Simulation summary

[r2SCAN] vanadium(V) oxide arsenate (P1): incompressibility = 8 GPa
[r2SCAN] AsB2Ta4V (I4/mcm): incompressibility = 257 GPa
[r2SCAN] Mo2N4Ti (Cm): incompressibility = 261 GPa
[r2SCAN] H3LiO5S (Pna21): incompressibility = 35 GPa
[r2SCAN] BNiV (Cmcm): incompressibility = 262 GPa
[r2SCAN] P2SeS4 (I-4): incompressibility = 12 GPa
[r2SCAN] Co2BeSi (Fm-3m): incompressibility = 241 GPa
[r2SCAN] AlPSi (P3m1): incompressibility = 91 GPa
[r2SCAN] Li2Pt5Al (Immm): incompressibility = 187 GPa
[r2SCAN+U] Co2Li4Na2O5 (Pmn21): incompressibility = 71 GPa
[r2SCAN+rVV10] BTeTh2 (R-3m): incompressibility = 94 GPa
[r2SCAN+U+rVV10] Br2Mo2O (C2/m): incompressibility = 33 GPa
[r2SCAN+rVV10] HgIn4Se9Zn2 (P1): incompressibility = 38 GPa
[r2SCAN] Y11Ni4In9 (Cmmm): incompressibility = 70 GPa
[r2SCAN] CrRu4Ga2Al (I41/amd): incompressibility = 212 GPa
[r2SCAN+rVV10] AlSe2Tl (C2/c): incompressibility = 35 GPa